First-principles data

Calculations on Co3GaAl3 (space group R-3m) with r²SCAN (remark: the magnetic order is undecided) yield a largest atomic moment of 0.68 μB, a magnetisation of 0.00 T, a size of the spin polarisation at Fermi level of 0.00 % and a lead of parallel spins over the best other order of -2 meV per magnetic atom.